HSE run on rutile TiO2 [P42/mnm], Al on Ti's site next to interstitial H, charge +1, spin 1/2, about C1 symmetry, nucleus: O with 3 Ti at 1.90 to 2.12 Å, 2.73 Å from the atom with the most spin (remark: the sign means little, as η is near 1) finished: electric quadrupole interaction constant eQV_zz/h of O-17 = -1.59 MHz, asymmetry parameter η = 0.92
PBEsol on HSE06 geometries run on monoclinic IGZO (InGaZnO₄) [P2/m, monoclinic], vacancy-Zn pair (VO–ZnGa), Ga and Zn ordered in rows, charge 0, spin 1/2, on the O site with 2 Ga and 2 Zn at a mean 1.99 Å, about Cs symmetry, nucleus: O with 2 Ga at 1.87 to 1.95 Å and 2 Zn at 2.05 to 2.21 Å, 2.21 Å from the atom with the most spin, mean of 2 alike (remark: this charge is never the stable one; the sign means little, as η is near 1) finished: electric quadrupole interaction constant eQV_zz/h of O-17 = 2.93 MHz
r2SCAN on HSE06 geometries run on alpha-Al2O3 [R-3c], Hf on Al's site next to a vacancy of O, charge -2, spin 1/2, about C1 symmetry, nucleus: O with 3 Al at 1.83 to 1.99 Å and 1 Hf at 2.11 Å, 2.11 Å from the atom with the most spin finished: electric quadrupole interaction constant eQV_zz/h of O-17 = 2.94 MHz, net unpaired spin inside the atomic Voronoi polyhedron = 0.070 electrons
HSE run on monoclinic HfO2 [P21/c], In on Hf's site next to Ta on Hf's site, charge -1, spin 1/2, about C1 symmetry, nucleus: O with 1 Hf at 2.01 Å, 1 Ta at 2.01 Å and 1 In at 2.24 Å, 2.01 Å from the atom with the most spin (remark: the sign means little, as η is near 1) finished: electric quadrupole interaction constant eQV_zz/h of O-17 = 1.46 MHz, asymmetry parameter η = 0.98
r2SCAN on HSE06 geometries run on monoclinic ZrO2 [P21/c], Cl on O's site next to Ge on Zr's site, charge 0, spin 1/2, on the O site with 3 Zr at a mean 2.09 Å, about C1 symmetry, nucleus: O with 1 Ge at 1.82 Å and 2 Zr at 2.06 to 2.17 Å, 1.82 Å from the atom with the most spin (remark: this charge is never the stable one) finished: electric quadrupole interaction constant eQV_zz/h of O-17 = -3.89 MHz, net unpaired spin inside the atomic Voronoi polyhedron = 0.048 electrons
r2SCAN on HSE06 geometries run on β-gallium oxide [C2/m, monoclinic], Cd-on-Ga substitution (CdGa), charge 0, spin 1/2, on the Ga site with 6 O at a mean 2.00 Å, about C1 symmetry, nucleus: O with 2 Ga at 1.81 to 1.90 Å and 1 Cd at 2.17 Å, 3.42 Å from the atom with the most spin finished: electric quadrupole interaction constant eQV_zz/h of O-17 = 4.22 MHz, net unpaired spin inside the atomic Voronoi polyhedron = 0.071 electrons
r2SCAN on HSE06 geometries run on cubic magnesium oxide (MgO) [Fm-3m, cubic], vacancy-B pair (VO–BMg), charge +2, spin 1/2, about Cs symmetry, nucleus: O with 6 Mg at 2.08 to 2.13 Å, 2.08 Å from the atom with the most spin, mean of 2 alike finished: electric quadrupole interaction constant eQV_zz/h of O-17 = -0.50 MHz, net unpaired spin inside the atomic Voronoi polyhedron = 0.024 electrons
r2SCAN on HSE06 geometries run on hexagonal lanthanum oxide, Y-N pair (YLa–NO), charge 0, spin 1/2, on the O site with 6 La at a mean 2.73 Å, about Cs symmetry, nucleus: O with 4 La at 2.37 to 2.45 Å, 3.16 Å from the atom with the most spin finished: electric quadrupole interaction constant eQV_zz/h of O-17 = -0.50 MHz, net unpaired spin inside the atomic Voronoi polyhedron = 0.011 electrons
r2SCAN on HSE06 geometries run on α-quartz silica, P-Hf pair (PSi–HfSi), charge 0, spin 1/2, about C1 symmetry, nucleus: O with 1 Si at 1.62 Å and 1 P at 1.65 Å, 1.65 Å from the atom with the most spin (remark: this charge is never the stable one) finished: electric quadrupole interaction constant eQV_zz/h of O-17 = -6.26 MHz, net unpaired spin inside the atomic Voronoi polyhedron = 0.141 electrons
r2SCAN on HSE06 geometries run on bixbyite In2O3 [Ia-3], Be on In's site, charge 0, spin 1/2, on the In site with 6 O at a mean 2.19 Å, about C1 symmetry, nucleus: O with 4 In at 2.16 to 2.28 Å, 2.62 Å from the atom with the most spin (remark: a lower, rearranged state exists) finished: electric quadrupole interaction constant eQV_zz/h of O-17 = -1.37 MHz, net unpaired spin inside the atomic Voronoi polyhedron = 0.126 electrons
HSE run on wurtzite ZnO [P63mc], Os on Zn's site, charge +1, spin 3/2, about Cs symmetry, nucleus: O with 3 Zn at 1.95 to 2.07 Å and 1 Os at 1.96 Å, 1.96 Å from the atom with the most spin, mean of 2 alike (remark: the ground state is unsure; the sign means little, as η is near 1) finished: electric quadrupole interaction constant eQV_zz/h of O-17 = -1.67 MHz, asymmetry parameter η = 0.97